We ran HSE06 (partly with r2SCAN force constants) + T-matrix and Boltzmann transport on Pt on C's site in 4H-SiC (P63mc) (4H polytype, quasi-cubic (k) C site, neutral, 1e20 defects/cm³, averaged over directions) (remark: the same calculation in r2SCAN missed its lab check; from a small supercell, whose images affect the defect strongly) and found that its lattice thermal conductivity reduction at 300 K is 75 % and its defect contribution to the thermal resistivity at 300 K is 6.5 m K/kW.